| compound | space group | theory | result |
|---|---|---|---|
| Cu₃MnSe₄ | P4̄3m | DFT (r2SCAN) | Im ε_inter at ħω = 3 eV 3.5; Im ε_inter at ħω = 5 eV 3.6 |
| NbCrB₂ | Amm2 | DFT (r2SCAN) | Im ε_inter at ħω = 3 eV 17; Im ε_inter at ħω = 5 eV 14 |
| NbMnGe | P6̄2m | DFT (r2SCAN) | Im ε_inter at ħω = 0.5 eV 45; Im ε_inter at ħω = 0.75 eV 36; Im ε_inter at ħω = 1 eV 36; Im ε_inter at ħω = 1.25 eV 33; Im ε_inter at ħω = 1.5 eV 29; Im ε_inter at ħω = 2 eV 19 |
| gadolinium hexaboride (GdB₆) | Pm3̄m | DFT (r2SCAN) | Im ε_inter at ħω = 0.5 eV 12; Im ε_inter at ħω = 0.75 eV 20; Im ε_inter at ħω = 1 eV 19; Im ε_inter at ħω = 1.25 eV 13; Im ε_inter at ħω = 1.5 eV 6.2; Im ε_inter at ħω = 2 eV 2.0 |
| ScPd₅In₄ | P4/mmm | DFT (r2SCAN) | Im ε_inter at ħω = 3 eV 9.2; Im ε_inter at ħω = 5 eV 8.3 |
| SrY₃Co | Pm3̄m | DFT (r2SCAN) | Im ε_inter at ħω = 3 eV 10; Im ε_inter at ħω = 5 eV 3.6 |
| La3CoBi | I4/mcm | r2SCAN+rVV10 | Im ε_inter at ħω = 0.5 eV 54; Im ε_inter at ħω = 0.75 eV 30; Im ε_inter at ħω = 1 eV 34; Im ε_inter at ħω = 1.25 eV 30; Im ε_inter at ħω = 1.5 eV 17; Im ε_inter at ħω = 2 eV 13 |
| D019 TiCo₃ | - | DFT (r2SCAN) | Im ε_inter at ħω = 0.5 eV 54; Im ε_inter at ħω = 0.75 eV 33; Im ε_inter at ħω = 1 eV 26; Im ε_inter at ħω = 1.25 eV 32; Im ε_inter at ħω = 1.5 eV 29; Im ε_inter at ħω = 2 eV 37 |
| Ni₈RuS₈ | Fm3̄m | DFT (r2SCAN) | Im ε_inter at ħω = 0.5 eV 60; Im ε_inter at ħω = 0.75 eV 26; Im ε_inter at ħω = 1 eV 12; Im ε_inter at ħω = 1.25 eV 13; Im ε_inter at ħω = 1.5 eV 16; Im ε_inter at ħω = 2 eV 24 |
| Mg3Pt4Al7 | C2/m | DFT (r2SCAN) | Im ε_inter at ħω = 3 eV 9.1; Im ε_inter at ħω = 5 eV 5.9 |
| La₃NiPt₂ZnSn₂ | Amm2 | DFT (r2SCAN) | Im ε_inter at ħω = 3 eV 13; Im ε_inter at ħω = 5 eV 8.0 |
| La₈Y₂Mg | C2/m | DFT (r2SCAN) | Im ε_inter at ħω = 3 eV 7.9; Im ε_inter at ħω = 5 eV 3.5 |
| BaCaCuGe₃ | Fmmm | DFT (r2SCAN) | Im ε_inter at ħω = 3 eV 13; Im ε_inter at ħω = 5 eV 6.9 |
| ZrTiAl₄ | F4̄3m | DFT (r2SCAN) | Im ε_inter at ħω = 0.5 eV 63; Im ε_inter at ħω = 0.75 eV 45; Im ε_inter at ħω = 1 eV 35; Im ε_inter at ħω = 1.25 eV 33; Im ε_inter at ħω = 1.5 eV 32; Im ε_inter at ħω = 2 eV 26 |
| HfZrCO | R3m | DFT (r2SCAN) | Im ε_inter at ħω = 0.5 eV 96; Im ε_inter at ħω = 0.75 eV 30; Im ε_inter at ħω = 1 eV 9.6; Im ε_inter at ħω = 1.25 eV 4.9; Im ε_inter at ħω = 1.5 eV 4.6; Im ε_inter at ħω = 2 eV 9.0 |
| Nb12AuAl3 | Pmmm | DFT (r2SCAN) | Im ε_inter at ħω = 0.5 eV 140; Im ε_inter at ħω = 0.75 eV 68; Im ε_inter at ħω = 1 eV 45; Im ε_inter at ħω = 1.25 eV 36; Im ε_inter at ħω = 1.5 eV 34; Im ε_inter at ħω = 2 eV 28 |
| YCo₃Ge₂ | P6/mmm | DFT (r2SCAN) | Im ε_inter at ħω = 3 eV 11; Im ε_inter at ħω = 5 eV 8.3 |
| DyNiGa₂ | Cmcm | DFT (r2SCAN) | Im ε_inter at ħω = 3 eV 12; Im ε_inter at ħω = 5 eV 8.9 |
| Sc3AuSi3 | C2/m | DFT (r2SCAN) | Im ε_inter at ħω = 3 eV 14; Im ε_inter at ħω = 5 eV 10 |
| ScTa₅C₅ | C2/m | DFT (r2SCAN) | Im ε_inter at ħω = 3 eV 14; Im ε_inter at ħω = 5 eV 11 |
| Au5Sn | P-1 | DFT (r2SCAN) | Im ε_inter at ħω = 0.5 eV 70; Im ε_inter at ħω = 0.75 eV 58; Im ε_inter at ħω = 1 eV 46; Im ε_inter at ħω = 1.25 eV 30; Im ε_inter at ħω = 1.5 eV 22; Im ε_inter at ħω = 2 eV 12 |
| ScRhAu₂ | I4/mmm | DFT (r2SCAN) | Im ε_inter at ħω = 0.5 eV 38; Im ε_inter at ħω = 0.75 eV 27; Im ε_inter at ħω = 1 eV 25; Im ε_inter at ħω = 1.25 eV 24; Im ε_inter at ħω = 1.5 eV 28; Im ε_inter at ħω = 2 eV 25 |
| TmFe2B2 | I4/mmm | DFT (r2SCAN) | Im ε_inter at ħω = 3 eV 14; Im ε_inter at ħω = 5 eV 7.4 |
| La₃GeS₂ | P3̄m1 | r2SCAN+rVV10 | Im ε_inter at ħω = 3 eV 5.9; Im ε_inter at ħω = 5 eV 5.8 |